First-principles data

| compound | symmetry | case | functional | remark | electron effective mass m* [m₀] | experimental value |
|---|---|---|---|---|---|---|
| Mo2SSe3 | - | sheet | DFT-LDA | - | 0.61 | - |
| Ge2SSe | Amm2 | - | r2SCAN+rVV10 | - | 0.28 | - |
| MoW3S8 | P-6m2 | - | DFT (PBEsol) | doubtful | 0.66 | - |
| Mg2BiCl | R3m | - | PBE+D3(BJ) | doubtful: the gap is so narrow that the bands may be inverted | 0.03 | - |
| In2GaAlO6 | R3 | +1% biaxial strain in the (11-20) plane | DFT (PBEsol) | - | 0.22 | - |
| cadmoselite (cadmium(II) selenide) | - | +1.2% equibiaxial strain in (0001) | r2SCAN meta-GGA | - | 0.10 | unstrained CdSe (P63mc): electron mass 0.13 m_e (at Γ) |
| CdCO3 (cadmium(II) carbonate) | Pnma | at the lattice parameters of SrCO3 | DFT (PBE) | - | 0.62 | - |
| TiZrBa2O6 | Amm2 | +1.5% equibiaxial strain in (001) | rev-vdW-DF2 | - | 0.75 | - |
| ZrPbO2Se | P4/mmm | - | DFT (PBE) | - | 0.14 | - |
| Pb2HfTiO6 | P4mm | +1.6% biaxial strain in the (001) plane | DFT (PBEsol) | doubtful | 0.84 | - |
| K3Ca2Cl7 | I4/mmm | - | DFT (PBEsol) | - | 0.46 | - |
| ZrSiC2 | R3m | at p = 7.5 GPa | LAK | - | 0.73 | - |
| orthorhombic tridymite (silicon(IV) oxide) | C222_1 | ε_[010] = +4.5%, uniaxial | revPBE | - | 0.56 | SiO2 (amorphous): electron mass 0.5 m_e (film, tunnelling effective mass, thermally grown thin oxide, Fowler-Nordheim tunnelling) |
| CdMgTe2 | R3m | -2% equibiaxial strain in (0001) | DFT (PBEsol) | - | 0.11 | - |
| Al7P2As5 | R3m | +1% equibiaxial strain in (0001) | DFT-LDA | - | 0.37 | - |
| YSc3Al2N6 | Cm | -1% uniaxial strain along [001] | DFT (PBE) | - | 0.30 | - |